Calculated properties

Formula & Symmetry & System & Theory & Remark & Mean outward shift of the defect site's first shell of neighbours [Å] & Largest shift of a host atom [Å] \\
\hline
BaSrTi2O6 & Pm & neutral Ti monovacancy (V_{Ti}), supercell size: 30 atoms & DFT (PBEsol) & - & 0.122 & 0.212 \\
Ga3B4As7 & Cm & neutral Ga monovacancy (V_{Ga}) (site 1 of 3), supercell size: 42 atoms & DFT (PBEsol) & - & -0.356 & 0.434 \\
Si2SnGe & Pmm2 & neutral Ge on the Sn site (Ge_{Sn}) (site 2 of 2), supercell size: 24 atoms & DFT (PBEsol) & - & -0.132 & 0.139 \\
Si7Ge & Cm & neutral Si monovacancy (V_{Si}) (site 7 of 7), supercell size: 32 atoms & DFT (r2SCAN) & doubtful: the cell, or its vacuum, may be too small for this result & 0.196 & 0.842 \\
Sn4Si3GeO16 & Imm2 & neutral Sn vacancy (site 3 of 4), 24-atom cell & DFT (PBE) & - & 0.067 & 0.132 \\
In2Ga3PAs4 & Cm & neutral As-on-In antisite (next to 1 As and 3 P), 30-atom cell & DFT (PBEsol) & - & -0.019 & 0.051 \\
In2GaSb3 & P3m1 & neutral In on the Ga site (In_{Ga}), supercell size: 24 atoms & DFT (PBEsol) & - & 0.113 & 0.138 \\
cubic ReO3 & Pm-3m & neutral Re monovacancy (V_{Re}), supercell size: 32 atoms & DFT (r2SCAN) & - & 0.111 & 0.111 \\
GaAs & - & neutral As monovacancy (V_{As}), supercell size: 32 atoms & DFT (PBE) & - & -0.128 & 0.511 \\
W3MoSe5Te3 & P3m1 & neutral W vacancy (next to 6 Te), 36-atom cell & rev-vdW-DF2 & - & -0.082 & 0.103 \\
TaNbC & P3m1 & neutral Nb monovacancy (V_{Nb}), supercell size: 27 atoms & DFT (PBEsol) & - & 0.076 & 0.076 \\
Ga4Al3Sb7 & R3m & neutral Ga on the Sb site (Ga_{Sb}) (site 7 of 7), supercell size: 42 atoms & DFT (r2SCAN) & - & -0.164 & 0.194 \\
ScGe2SbTe5 & P3m1 & neutral Sb vacancy, 36-atom cell & rev-vdW-DF2 & - & -0.101 & 0.214 \\
Al4SbAs3 & P-43m & neutral Sb monovacancy (V_{Sb}), supercell size: 32 atoms & DFT (PBE) & - & -0.336 & 0.336 \\
MoSeTe & P-6m2 & neutral Te monovacancy (V_{Te}), supercell size: 24 atoms & rev-vdW-DF2 & - & -0.098 & 0.129 \\
HfTiO4 & P-421m & neutral Hf monovacancy (V_{Hf}), supercell size: 24 atoms & DFT (PBEsol) & - & 0.182 & 0.511 \\